First-principles data

Task: estimate the r2SCAN result for RuSbAs in Pmn2_1, #31.
Answer: minimum optical phonon frequency ω_min at the Γ point (imaginary modes negative) 98.88 cm⁻¹

Task: estimate the LDA (VWN) result for Mo2GeSi3 in P4/mmm, #123.
Answer: near-Fermi-level density of states (DOS, window half-width ≈ 0.4 eV) 0.159 states/eV per atom

Q: What does OFR2 give for BaMgGa3 in F222?
A: The cell volume per atom is 23 Å³ per atom.

Q: What does r2SCAN give for InSnSb in P3m1, #156 (uniaxial [0001] strain of -0.75%)?
A: The near-Fermi-level density of states (DOS, window half-width ≈ 0.2 eV) is 0.370 states/eV per atom.

Q: What does LDA give for MnCo3Ga2 in P2/m?
A: The magnetization M is 0.7 μ_B/atom.

Q: What does r²SCAN+D3(BJ) give for NaK2P in Fm-3m, #225?
A: The calculated energy gap is 0.9 eV.

Task: estimate the r2SCAN result for Y3GaN in Pm-3m, #221.
Answer: room-temperature resistivity 27 uOhm cm

Q: What does r2SCAN give for Al3PSb2 in I-4m2, #119 (under biaxial strain of +1% in the (110) plane, other dimensions fixed)?
A: The energy relative to the unstrained structure is 2.354 meV atom⁻¹ and the average in-plane stress (tensile positive) is 1.408 GPa.

Task: estimate the N12 result for InAlPAs in P3m1, #156 (uniaxial [1-100] strain of -1.5%).
Answer: energy relative to the unstrained structure 1.739 meV atom⁻¹ and σ (uniaxial, tension positive) -1.540 GPa

Task: estimate the LAK result for Y6Al2N in Fm-3m, #225.
Answer: near-Fermi-level density of states (DOS, window half-width ≈ 0.2 eV) 0.877 states/eV per atom

Task: estimate the vdW-DF2 result for Cs2HgSe in Fm-3m, #225.
Answer: calculated smallest direct gap 1.945 eV

Task: estimate the PET-OMat-S (machine-learned potential) result for Cd6TeSe5 in Cm, #8.
Answer: cell volume per atom 31 Å³ per atom

Task: estimate the HSE06 result for Ti2ZnGe3 in Amm2, #38.
Answer: formation energy -0.4 eV/atom

Q: What does HSE06 give for CuInSiTe4 in I-4, #82?
A: The calculated smallest direct gap is 1.933 eV and the mh* (harmonic average over directions) is 0.297 m_e.

Task: estimate the r²SCAN+rVV10 result for VIr2Zn in P4/mmm, #123.
Answer: near-Fermi-level density of states (DOS, window half-width ≈ 0.2 eV) 0.722 states/eV per atom and mean Fermi speed 5.043 10⁵ m/s

Task: estimate the PBEsol result for Ba2LaTaO6 in R-3, #148.
Answer: cell volume per atom 16 Å³ per atom